{"formula": "Al2O3/SiO2 bilayer on (001) silicon", "case": "Si atom (bonded to 4 O at 1.58 to 1.63 Å; 2.1 Å into the amorphous SiO2 from the SiO2/Al2O3 interface nearest the channel's upper face) in a stack", "xc": "HSE06", "remark": "one small model of the interface", "IAO-derived net atomic charge q(Si) in the ground state [e]": 1.82}
{"formula": "a-ZrO2", "case": "reaction Zr-O + H2O → Zr-OH + H-O of one molecule with one Zr-O bond, at one 2.01 Å bond picked for a low transition state, with the attacked Zr bonded to 7 O, and the leaving O to 2 Zr at an angle of 150° to the bond", "xc": "r2SCAN+rVV10", "remark": "not checked against measurements; a learned potential made the glass; other bonds change too; the search is unsure in glasses with a metal", "initial-state energy (molecule next to the bond) referenced to the free gas and the bare glass [eV]": -0.53}